Crystal & Symmetry & Functional & Binding energy of the exciton by the Wannier-Mott model [eV] & Radius of the exciton by the Wannier-Mott model [Å] \\
\hline
CsPb$_{2}$F$_{5}$ & I4/mmm & the Wannier-Mott model (on r2SCAN's masses and permittivity) & 0.401 & 5.6 \\
Na$_{2}$MgSnS$_{4}$ & P2/m & the Wannier-Mott model (on r2SCAN's masses and permittivity) & 0.104 & 13.4 \\
antifluorite Rb2S & Fm-3m & the Wannier-Mott model (on r2SCAN's masses and permittivity) & 0.538 & 4.5 \\
2H-MoSe$_{2}$ & - & the Wannier-Mott model (on r2SCAN's masses and permittivity) & 0.042 & 13.9 \\